Tl2PdFBr3 in Amm2, I substituting for Br (site 1 of 2), 1 in 12 | HSE06 | calculated energy separation between the highest filled and lowest empty states: 1.619 eV
InGaPSb in P-4m2, As substituting for Sb (next to 4 Ga), 1 in 8 | LDA | calculated energy separation between the highest filled and lowest empty states: 0.000 eV